Calculated properties

Crystal & Symmetry & System & Method & Result \\
\hline
AlTi$_2$Sb & Pmmm & - & PET-OMat-S (machine-learned potential) & modulus of rigidity (Hill average) 37.25 GPa; E$_{VRH}$ 99.78 GPa; highest Γ-point phonon frequency of the simulation cell 297.0 1/cm; ν$_{VRH}$ 0.340; isotropic aggregate V$_P$ 5.191 km/s; S-wave velocity of the polycrystalline material 2.559 km/s \\
ReWNb & Cmmm & superlattice with a 1 + 1 repeat & MACE-MPA-0 (machine-learned potential) & modulus of rigidity (Hill average) 131.9 GPa; E$_{VRH}$ 352.2 GPa; ν$_{VRH}$ 0.334; isotropic aggregate V$_P$ 5.812 km/s; S-wave velocity of the polycrystalline material 2.898 km/s; elastic Debye temperature θ$_D$ 381.7 K \\